InGaZnO4 glass, reaction In-O + H2 → In-H + H-O of one molecule with one In-O bond, one 2.26 Å bond picked as representative, attacked In with 6 O and leaving O with 2 Zn + 2 In at 90°/99°/132° to the bond, molecule alongside, before reacting by r2SCAN+rVV10 (remark: a learned potential made the glass) → Bader charge of the attacked In 1.93 e, Bader charge of the leaving O -1.27 e, Bader charge of the molecule's attacking H 0.12 e, Bader charge of the transferred H -0.14 e
the reaction Ti(CH3CH(CH3)O)2* → Ti(CH3CH(CH2)O)(CH3CH(CH3)O)* + H* on Si/Ti-terminated C54-TiSi2(131) (axes a < b < c) by harmonic transition-state theory on RPBE//rev-vdW-DF2 (remark: the barrier may be too low, as DFT didn't follow the whole path) → log10 of the forward rate constant in s⁻¹ (200 °C) 3.8, log10 of the forward rate constant in s⁻¹ (300 °C) 5.3, log10 of the forward rate constant in s⁻¹ (400 °C) 6.3, log10 of the backward rate constant in s⁻¹ (300 °C, per site at unit coverages) 9.9
Mo(111) slab with a single Ni-for-Mo substitution at 2.5 Å depth by rev-vdW-DF2 (remark: this method missed its lab check on pure metals) → substitution energy (Ni taken from ferromagnetic solid Ni, Mo returned to solid Mo) 0.93 eV, segregation energy (from the like site 5.2 Å deep, negative if this site is favored) -0.06 eV
the gas-phase oxidative addition Ru(PhEt) + H2S → RuH(PhEt)(SH), PhEt: ethylbenzene by ωB97M-V//ωB97X-D3(BJ) (ωB97X-V for some structures) (remark: this method missed its lab check on transition metals' reaction enthalpies) → reaction enthalpy at 298 K -227.2 kJ/mol, Gibbs energy of reaction at 100 °C and 1 bar -164.2 kJ/mol, Gibbs energy of reaction at 200 °C and 1 bar -146.9 kJ/mol, Gibbs energy of reaction at 300 °C and 1 bar -129.7 kJ/mol, Gibbs energy of reaction at 400 °C and 1 bar -112.6 kJ/mol
anatase TiO2, nitrogen on the oxygen site next to magnesium on the titanium site, charge 0, spin 1/2, about Cs symmetry, nucleus: Ti with 5 O at 1.85 to 2.11 Å and 1 N at 1.95 Å, 1.95 Å from the atom with the most spin by r2SCAN on HSE06 geometries (remark: in a test radical the isotropic part was over 25% off the all-electron value) → isotropic ⁴⁷Ti hyperfine coupling a 5.67 MHz, axial ⁴⁷Ti hyperfine coupling b (A∥ = a + 2b) 0.25 MHz
HCOOH/Ir(111) with 1.9 EtCp nm⁻² preadsorbed, supercell area of 1.61 nm² by RPBE//rev-vdW-DF2 (remark: the same calculation in rev-vdW-DF2 missed its lab check on clean surfaces; the clean surface's cell may differ in width; it binds differently on the clean surface) → change in adsorption energy from the clean surface (positive if weaker) -0.02 eV
reactant complex of the gas-phase protolysis TaH3Cp2 + HI → TaH3CpI + CpH, S = 0 by PW6B95-D3(BJ)//ωB97X-D3(BJ) (remark: not checked against measurements) → enthalpy at 298 K relative to the separated reactants -30.0 kJ/mol
aqueous Si–N cleavage in a silicon nitride cluster model (ring SiF2NH(SiH2NH), site SiF2-NH, etchant H3PO4), 3 extra explicit H2O, [etchant] = 1 M, associative pathway by ωB97M-V/SMD//B3LYP-D4 (remark: this method missed its lab check; the change with temperature is unreliable; ωB97M-V's Si-N barriers are far below those from measured etch rates) → Gibbs energy barrier at 80 °C (largest rise from the reactants or any minimum reached first) 44.9 kJ/mol, log10 of the Eyring rate per bond in s⁻¹ (80 °C, 1 mol/L of etchant) 6.2, Gibbs energy barrier at 160 °C (largest rise from the reactants or any minimum reached first) 62.0 kJ/mol, log10 of the Eyring rate per bond in s⁻¹ (160 °C, 1 mol/L of etchant) 5.5
monoclinic HfO2 (space group P21/c), F on O's site next to Lu on Hf's site, charge +1, spin 1/2, on the O site with 3 Hf at a mean 2.08 Å, about C1 symmetry, nucleus: Hf with 7 O at 2.04 to 2.24 Å, 2.15 Å from the atom with the most spin by PBEsol on HSE06 geometries → net spin on the atom (in its Voronoi cell) -0.009 electrons
rhombohedral AlLaO3, scandium on the aluminum site, lowest-energy configuration for each charge state by HSE06 (remark: rough, as the host's stress is far from linear; not checked against measurements) → relaxation volume (charge 0) 12.6 Å³, slope of the formation energy with tensile biaxial strain in the (001) plane (charge 0) -265 meV/%, slope of the formation energy with tensile strain under uniaxial stress along [100] (charge 0) -58 meV/%
layered hexagonal phase of Al0.75Sc0.25N with silicon on 6.25% of the cation sites and a compensating cation-vacancy concentration of 2.08% of those sites, constrained to stay flat, lattice-matched in plane to wurtzite (0001), biaxially strained by +1%, one SQS supercell (Al32Sc12Si3N48) by r²SCAN (remark: not checked against measurements) → lattice constant a 3.248 Å, lattice constant c 4.458 Å
arsenic dangling bond (backed by two gallium atoms and one indium atom) with added hydrogen near the interface of In0.5Ga0.5As(110) with Al2O3, 0.6 Å from interface 1 into the In0.5Ga0.5As, whose upper (110) face abuts Al2O3 by HSE06 (remark: one site in one model; one charge is only metastable; a lower structure may be missing; the carrier is trapped on other atoms nearby; this method missed its lab check) → transition level above valence band of In0.5Ga0.5As (+1/0) -0.06 eV
low-density amorphous form of SiO2, reaction Si-O + HCl → Si-Cl + H-O of one molecule with one Si-O bond, one representative site, d(Si–O) = 1.62 Å, ∠Si–O–Si = 129°, attacked Si bound to 4 O, leaving O to 2 Si by r2SCAN+rVV10 (remark: this method missed its lab check on reaction energies; the glass is a bond-switching model) → free energy of reaction (each gas at 1 bar, 25 °C) 1.53 eV, free energy of reaction (each gas at 1 bar, 400 °C) 2.08 eV, free energy of reaction (each gas at 1 bar, 900 °C) 2.78 eV
gas-phase protolysis Mo((CH3)3CN)2Cl2 + HI → Mo((CH3)3CN)2ClI + HCl by ωB97M-V//ωB97X-D3(BJ) (remark: this method missed its lab check on transition metals' reaction enthalpies) → reaction enthalpy at 298 K -6.1 kJ/mol, Gibbs energy of reaction at 100 °C and 1 bar -5.7 kJ/mol, Gibbs energy of reaction at 200 °C and 1 bar -5.5 kJ/mol, Gibbs energy of reaction at 300 °C and 1 bar -5.2 kJ/mol, Gibbs energy of reaction at 400 °C and 1 bar -4.8 kJ/mol
amorphous In-Ga-Zn oxide (In:Ga:Zn = 3:2:1), O atom (bonded to 2 In and 1 Ga; 3.22 Å from the defect) at an O vacancy (charge 0; the missing O was bonded to 3 In; nearest metals In at 1.9 Å, In at 1.9 Å, In at 2.5 Å, In at 3.0 Å and Ga at 3.4 Å) by r²SCAN (remark: such values missed their lab check; a learned potential made the glass) → quadrupole coupling C_Q of ¹⁷O -4.18 MHz, field-gradient asymmetry η 0.73
InN, silicon on the indium site, direction-averaged, q = +1, n_def = 1e20 cm⁻³, carrier-phonon scattering not included by r2SCAN + T-matrix and Boltzmann transport (remark: this method missed its lab check on dopants that give free carriers; the defect's scattering is probably a little low) → reduction of the lattice thermal conductivity at 300 K 49 %, added thermal resistivity at 300 K 8.2 m K/kW
unfunctionalized NiAl(110), ordered monolayer of the sulfonic acid C12H26O3S (R-SO3H → RSO3* + ½ H2, R = dodecyl), areal density 4.33 nm⁻², 1-molecule supercell by BEEF-vdW on rev-vdW-DF2 geometries (remark: this kind of calculation missed its lab check; such changes were mostly too negative) → change in work function on coating -1.33 eV
the reaction O3* → O2* + O* on Rh(211) precovered with 7.5 O per nm², 1.07 nm² cell by harmonic transition-state theory on rev-vdW-DF2 (remark: this method missed its lab check on clean surfaces' barriers; a stray imaginary mode, so a lower structure may lie near; an adsorbed state may be short-lived; it may split as it lands; the layer rearranges into a higher form than its reference, and a lower one may exist; no saddle, as the path falls straight to the products) → log10 of the forward rate constant in s⁻¹ (200 °C) 12.7, log10 of the forward rate constant in s⁻¹ (300 °C) 12.6, log10 of the forward rate constant in s⁻¹ (400 °C) 12.6
Sn_B-doped cubic BN (F-43m) at 6.25% B-site occupancy (5.3×10^21 cm^-3), periodic dopants in the neutral charge state, lattice vectors of the r2SCAN-relaxed undoped host, spin-orbit effects omitted by TASK on r2SCAN geometries (remark: the same calculation in HSE06 missed its lab check) → theoretical change in the band gap on doping (between the host-like band edges) -0.429 eV
β-Ga2O3 (space group C2/m), Fe on Ga's site next to Li on Ga's site, charge -1, spin 2, on the Ga site with 4 O at a mean 1.84 Å and the Ga site with 6 O at a mean 2.00 Å, about C1 symmetry, nucleus: Ga with 6 O at 1.93 to 2.07 Å, 3.03 Å from the atom with the most spin by DD-PBE0 on HSE06 geometries (remark: the isotropic part lacks core polarization) → isotropic ⁶⁹Ga hyperfine coupling a 14.3 MHz, axial ⁶⁹Ga hyperfine coupling b (A∥ = a + 2b) 1.36 MHz
O vacancy near the o-HfO2(100)/a-SiO2 interface, at a depth of 4.4 Å in amorphous SiO2 from interface 1, 2-fold coordinated by Si by HSE06 (remark: one site in one model; a metastable level; this method missed its lab check) → transition level above valence band of orthorhombic HfO2 (+1/0) 4.19 eV, transition level below conduction band of orthorhombic HfO2 (+1/0) 1.85 eV, transition level above valence band of amorphous SiO2 (+1/0) 4.68 eV, transition level below conduction band of amorphous SiO2 (+1/0) 2.80 eV
Pd substituted for Cu at the (211) twin boundary of θ-phase CuAl2, 1 solute atom per 0.74 nm² by RPBE (remark: not checked against measurements) → Rice-Wang change in the work of separation per solute atom (negative if embrittling) (solute at its most stable site on either fracture surface) -0.01 eV
the aqueous cleavage of the Ge-O bond of Ge(GeH3)2(OH)-OGeH3 (a cluster model of germanium's native oxide) by H3PO4, 3 further explicit waters, etchant at 1 mol/L, associative path by ωB97M-V/SMD//B3LYP-D4 (remark: this method missed its lab check) → Gibbs energy barrier at 25 °C (largest rise from the reactants or any minimum reached first) 39.4 kJ/mol, log10 of the Eyring rate per bond in s⁻¹ (25 °C, 1 mol/L of etchant) 5.9, log10 of the second-order Eyring rate constant per bond in L mol⁻¹ s⁻¹ (25 °C, dilute limit) 5.9
rutile SnO2, clean (110) surface, ordered monolayer of the carboxylic acid C7H6O2 (R-COOH → RCOO* + H*, R = phenyl, H* on a surface anion), areal density 2.33 nm⁻², 1-molecule supercell by BEEF-vdW on rev-vdW-DF2 geometries (remark: not checked against measurements; sensitive to the slab's thickness) → reaction energy per molecule (from the uncoated surface and the gas, negative if favourable) -2.38 eV
4H-SiC (space group P6_3mc), magnesium on the silicon site next to arsenic on the silicon site, 4H polytype, charge +1, spin 1, on the hexagonal site of Si and the quasi-cubic site of Si, about Cs symmetry, nucleus: Si with 4 C at 1.86 to 1.90 Å, 1.86 Å from the atom with the most spin by r2SCAN on HSE06 geometries → net spin on the atom (in its Voronoi cell) 0.001 electrons
Co at the (21-31) twin boundary in hcp Ru, 1.07 solute atoms per nm² by RPBE (remark: the same calculation in r2SCAN missed its lab check) → segregation energy from its most stable site in bulk Ru (negative if bound) (most stable site) -0.42 eV
monoclinic ZrO2 (space group P2_1/c), native oxygen interstitial next to tantalum on the zirconium site, charge 0, spin 1/2, about C1 symmetry, nucleus: Zr with 7 O at 2.06 to 2.30 Å, 3.12 Å from the atom with the most spin by DD-PBE0 on HSE06 geometries (remark: this charge is never the stable one; the sign means little, as η is near 1) → quadrupole coupling eQVzz/h of ⁹¹Zr 22.5 MHz
HfO2/SiO2 gate stack on Si0.75Ge0.25(001) biaxially strained to Si, Ge atom (bonded to 2 Si at 2.33 to 2.38 Å, 1 Al at 2.38 Å and 1 Ge at 2.42 Å; bonded to the added Al; 1.8 Å into the Si0.75Ge0.25 from the Si0.75Ge0.25/SiO2 interface at the channel's lower face) at a Si dangling bond (backed by two Ge and one O) with Al in place of the Si (charge 0; 0.7 Å into the Si0.75Ge0.25 from the Si0.75Ge0.25/SiO2 interface at the channel's lower face) in a stack by HSE06 ΔSCF (remark: atoms' shifts narrowly missed their lab check; one small model of the interface; the alloy is an ordered stand-in) → core-level Ge 2p binding-energy shift (relative to the same atom without the defect) -0.19 eV
a-InGaZnO (In:Ga:Zn = 5:1:6), O atom (bonded to 1 In, 1 Ga and 2 Zn; 2.88 Å from the defect) at interstitial H (charge -1; as a hydroxyl; nearest metals Zn at 2.3 Å, In at 2.5 Å, Ga at 2.8 Å, In at 3.0 Å and Zn at 3.2 Å) by LAK on r2SCAN geometries (remark: such values missed their lab check; a learned potential made the glass; it may ionize in a larger cell; metals trap two of the electrons, and in HSE06 such forms are almost never as stable as charge +1; includes a lasting rearrangement of the glass) → quadrupole coupling C_Q of ¹⁷O -1.97 MHz
amorphous In-Ga oxide (In:Ga = 1:1), O atom (bonded to 2 In and 1 Ga at 1.80 to 2.17 Å), defect-free, quenched sample 5 by r2SCAN with semicore states (remark: such values missed their lab check; a learned potential made the glass) → quadrupole coupling C_Q of ¹⁷O 4.29 MHz
nitrogen vacancy with an added chlorine atom near the interface of Si3N4 deposited on the polar faces of Al0.25Ga0.75N, d = 1.2 Å into a-Si3N4 from the metal-polar (0001) Al0.25Ga0.75N interface (#1) by HISS (remark: one site in one model; includes a wider rearrangement of the stack; the same calculation in HSE06 missed its lab check) → transition level above valence band of Al0.25Ga0.75N (+2/0) 3.57 eV
Ge(100)-(2×1):H with one H bonded to each Ge of every dimer, band of the antisymmetric C-H stretch of CH3 bonded to N (6 modes per cell) at the reacting site after the step Ge-H* + Hf(NEtMe)4 → Ge-Hf(NEtMe)3* + HNEtMe, 1.3 nm² surface cell by r2SCAN+rVV10 (remark: not checked against measurements; the product may have lower forms) → infrared intensity (per cell, field normal to the surface) 24 km/mol